| Formula | Symmetry | Case | Theory | Remark | Result | lab value |
|---|---|---|---|---|---|---|
| MnAl | Pm-3m | - | HSE | - | electronic density of states near the Fermi level (within about 0.2 eV) 0.321 states/eV per atom; spin polarization near the Fermi level -56.29 %; maximum local spin moment 3.900 μ_B | MnAl (τ, P4/mmm): ordered moment 1.94 μB (for Mn) |
| Y₂RuPtZn | #44 | - | HSEsol | - | electronic density of states near the Fermi level (within about 0.2 eV) 0.413 states/eV per atom | - |
| Pd₅SnGe | #123 | - | r²SCAN | - | electronic density of states near the Fermi level (within about 0.2 eV) 0.169 states/eV per atom | - |
| TaMoAs₂ | #44 | (100)-plane biaxial strain: +1% | r²SCAN | - | electronic density of states near the Fermi level (within about 0.2 eV) 0.345 states/eV per atom; average Fermi velocity 4.768 10⁵ m/s; ħω_p (directional average) 3.599 eV; directionally averaged resistivity–mean free path product 19.42 10⁻¹⁶ Ω m²; strain-induced change in total energy 3.275 meV atom⁻¹; average of the two in-plane principal stresses (tension taken as positive) 3.110 GPa | - |
| Zn₄HgO₅ | #87 | - | mBEEF | - | electronic density of states near the Fermi level (within about 0.2 eV) 0.072 states/eV per atom | - |
| Sr₂Cu₃O₅ | #65 | - | BEEF-vdW | - | electronic density of states near the Fermi level (within about 0.2 eV) 0.336 states/eV per atom | - |
| Sc₄ZrC₄ | #87 | - | r²SCAN | - | electronic density of states near the Fermi level (within about 0.2 eV) 0.661 states/eV per atom | - |
| HfNbCr₄ | #216 | - | GGA-PBEsol | - | electronic density of states near the Fermi level (within about 0.2 eV) 0.632 states/eV per atom; shear modulus (VRH average) 82.00 GPa; VRH-averaged elastic modulus E 219.5 GPa; C11 325.8 GPa; C12 176.8 GPa; C44 87.43 GPa | - |
| Ba₂CuAuO₄ | #123 | (100)-plane biaxial strain: -2% | PBEsol+D3(BJ) | - | electronic density of states near the Fermi level (within about 0.2 eV) 0.708 states/eV per atom; maximum local spin moment 0.000 μ_B | - |
| TiHf | #51 | - | WC | - | electronic density of states near the Fermi level (within about 0.2 eV) 1.100 states/eV per atom; average Fermi velocity 2.645 10⁵ m/s | - |
| CdIrNiPb | F-43m | - | r2SCAN-L | - | electronic density of states near the Fermi level (within about 0.2 eV) 0.832 states/eV per atom; average Fermi velocity 3.862 10⁵ m/s | - |
| Li₂AgSn | #225 | using the Rh₂AgSn cell parameters | r²SCAN | - | electronic density of states near the Fermi level (within about 0.2 eV) 0.257 states/eV per atom; average Fermi velocity 11.51 10⁵ m/s; ħω_p (directional average) 7.451 eV; directionally averaged resistivity–mean free path product 10.10 10⁻¹⁶ Ω m² | - |
| Sc₄InAl | #187 | - | GGA-PBEsol | - | electronic density of states near the Fermi level (within about 0.2 eV) 1.363 states/eV per atom | - |
| La₂CP₃ | #44 | using the La₂B₃C cell parameters | MS0 | - | electronic density of states near the Fermi level (within about 0.2 eV) 0.431 states/eV per atom | - |
| FeCo₄Pd | #156 | - | r²SCAN | - | electronic density of states near the Fermi level (within about 0.2 eV) 0.640 states/eV per atom; spin polarization near the Fermi level -59.08 %; maximum local spin moment 2.957 μ_B | - |
| NbF₄ | #139 | uniaxial [100] strain of +2%, laterally clamped | r2SCAN+rVV10 | - | electronic density of states near the Fermi level (within about 0.2 eV) 0.384 states/eV per atom; strain-induced change in total energy 4.556 meV atom⁻¹; uniaxial stress (tension positive) 5.619 GPa | - |
| HgAl₂PbCl₄ | #12 | using the HgIn₂PbCl₄ cell parameters | r²SCAN | - | electronic density of states near the Fermi level (within about 0.2 eV) 0.156 states/eV per atom | - |
| Nb₂Mo₄RhPt | #47 | - | DFT-LDA | - | electronic density of states near the Fermi level (within about 0.2 eV) 1.320 states/eV per atom | - |
| CaScPt₂Al | #119 | - | r2SCAN+SOC | - | electronic density of states near the Fermi level (within about 0.2 eV) 0.481 states/eV per atom | - |
| SnPtS₂Se₂ | #187 | - | r2SCAN+rVV10 | - | electronic density of states near the Fermi level (within about 0.2 eV) 0.460 states/eV per atom | - |
| Ga₃AlAs₃N | #25 | - | r2SCAN+rVV10 | - | electronic density of states near the Fermi level (within about 0.2 eV) 0.023 states/eV per atom | - |
| Cr₅Pb | #65 | - | PBEsol+SOC | doubtful | electronic density of states near the Fermi level (within about 0.2 eV) 0.642 states/eV per atom; maximum local spin moment 1.567 μ_B; largest magnitude of the atomic orbital moment μ_L 0.025 μ_B | - |
| YCuMnGe2 | I-4m2 | +1.5% uniaxial strain along [110] | r2SCAN+rVV10 | - | electronic density of states near the Fermi level (within about 0.2 eV) 0.400 states/eV per atom; spin polarization near the Fermi level -35.71 %; maximum local spin moment 3.630 μ_B; strain-induced change in total energy 1.596 meV atom⁻¹; uniaxial stress (tension positive) 1.958 GPa | - |
| Zr₄CN₃ | #166 | [0001]–[11̄00] shear strain: +3% | GGA-PBEsol | - | electronic density of states near the Fermi level (within about 0.2 eV) 0.295 states/eV per atom; strain-induced change in total energy 6.375 meV atom⁻¹; shear stress τ 5.665 GPa | - |
| 1T-TaSe2 | P-3m1 | -2% uniaxial strain along [1-100] | GGA-PBEsol | - | electronic density of states near the Fermi level (within about 0.2 eV) 0.512 states/eV per atom; average Fermi velocity 5.379 10⁵ m/s | - |
| Sr₂RuGa | #160 | - | HSE | - | electronic density of states near the Fermi level (within about 0.2 eV) 0.828 states/eV per atom | - |
| Mg₂Ru₂P | #127 | - | HSEsol | - | electronic density of states near the Fermi level (within about 0.2 eV) 0.223 states/eV per atom | - |
| InPd | P63/mmc | - | HSE03 | - | electronic density of states near the Fermi level (within about 0.2 eV) 0.319 states/eV per atom; average Fermi velocity 9.804 10⁵ m/s | - |
| NiCuAl₂ | #123 | using the NiPtAl₂ cell parameters | r²SCAN | - | electronic density of states near the Fermi level (within about 0.2 eV) 0.239 states/eV per atom; average Fermi velocity 9.407 10⁵ m/s; maximum local spin moment 0.000 μ_B | - |
| La₂PtPdP₂ | #187 | (0001)-plane biaxial strain: +1% | GGA-PBEsol | - | electronic density of states near the Fermi level (within about 0.2 eV) 0.319 states/eV per atom; strain-induced change in total energy 3.180 meV atom⁻¹; average of the two in-plane principal stresses (tension taken as positive) 2.485 GPa | - |
| HfTiZr₆ | #65 | using the HfTiNb₆ cell parameters | r²SCAN | - | electronic density of states near the Fermi level (within about 0.2 eV) 1.173 states/eV per atom | - |
| Fe₅SiAs | #123 | - | HSE | - | electronic density of states near the Fermi level (within about 0.2 eV) 0.320 states/eV per atom; spin polarization near the Fermi level -18.52 %; maximum local spin moment 2.738 μ_B | - |